First-principles data

| compound | symmetry | case | method | result |
|---|---|---|---|---|
| Hf1 Re1 Si1 | P-62m, No. 189 | at the lattice parameters of TaReSi | DFT-HSE06 | N(E) within ~0.2 eV of EF 0.196 states/eV per atom |
| Nb2 S1 | P4/nmm, No. 129 | +1% [110] uniaxial strain | rev-vdW-DF2 | N(E) within ~0.2 eV of EF 0.650 states/eV per atom; E(ε) − E(0) 1.095 meV atom⁻¹; σ (uniaxial, tension positive) 2.210 GPa |